Calculated properties

Calculations on the (101) SrCa₂SnO surface in No. 123 with r2SCAN yield an E_surf of 0.88 J/m². Calculations on Ag on Pd(100), at 425 K and 100 ML/s with PBE yield a migration barrier over a descending step of 0.468 eV. Calculations on the cation-first ZnTe/GaInAs₂ interface with GaInAs₂ under +0.25% strain with our DFT code (r2SCAN) (remark: positive if it keeps its carrier in the second material) yield a valence band offset of 0.220 eV and a ΔECB of 1.20 eV. With r2SCAN, we obtain for LuAlO3 in R3c a ρ of 8.30 g/cm^3, an energy relative to competing phases of 60 meV per atom and a cohesive energy of 6.85 eV/atom. When LuAlO3 (perovskite, Pnma) is measured, the density is 8.34 g/cm³ (single crystal). With r2SCAN+rVV10, we obtain for ZnSnS₃ in No. 36 an atomic volume of 21.6 Å³/atom. Calculations on HfSnO₄ in No. 47 with r2SCAN+rVV10 yield a highest hole effective mass in any crystal direction of 2.01 m₀, a separation ΔE between the top valence band and the next lower band at the hole band edge of 0.50 eV, a minimum energy separation to the next conduction band for states near the CBM of 1.67 eV and a minimum VB1–VB2 splitting over states near the VBM of 0.40 eV. With r2SCAN, we obtain for Cd2P2O7 in P41212 a net magnetization of 0.00 μB/atom. With our DFT code (r2SCAN), we obtain for GaAs with 25% GaP, doped with 10^17 cm⁻³ Zn, grown at 500 °C with anion share 0.7 and 10^−1 bar of hydrogen, annealed at 475 °C (remark: an upper limit) a base-10 logarithm of the compensating charge per cubic centimeter of 12. With VASP (mBJ), we obtain for 20 um 4H-B₂AsP (dopant conc. 7E+15 cm-3) (remark: an upper limit) a common logarithm of the tunnelling current at the onset of breakdown of -20 A/cm². With r2SCAN+rVV10, we obtain for ZrAlSb in No. 129 a calculated electronic band gap of 0.00 eV. Calculations on Ga15AlO16(OH)16 in Pm with HSE06 yield a calculated electronic band gap of 5.56 eV. Calculations on τ-Co₂₃B₆ with r2SCAN yield a largest atomic magnetic moment of 2.23 μB, a saturation magnetisation μ_0M_s of 1.44 T, an unsigned degree of spin polarisation at EF of 54 % and a min(E_non-FM) − EFM of 23 meV per magnetic atom.